[LAK] CsOs2O6 in Fd-3m (remark: in its own antiferromagnetic order): magnetic moment = 0.00 μ_B/atom